First-principles data

Calculations on an m-HfO2 (111) slab in vacuum (P21/c, 2 cation layers) (49 Å² surface cell, 4 H2O added to each of the top and bottom faces) with one-shot HSE06 on r²SCAN+rVV10 orbitals and geometries (remark: not checked against measurements) yield an energy with respect to the bulk monoclinic (P21/c) phase and isolated H2O at 0 K of -50.6 meV per cation.
Calculations on a Pca2_1 Hf0.5Zr0.5O2 (010) slab in vacuum (2 cation layers) ([001] polar axis, Hf and Zr on alternating atomic planes, H2O adsorbed on both surfaces at 2 per 27 Å² each) with one-shot HSE06 on r²SCAN+rVV10 orbitals and geometries (remark: not checked against measurements) yield an energy with respect to the bulk monoclinic (P21/c) phase and isolated H2O at 0 K of 48.4 meV per cation and a bulk energy difference ΔE, parent phase minus monoclinic (P21/c) phase of 66.1 meV per cation.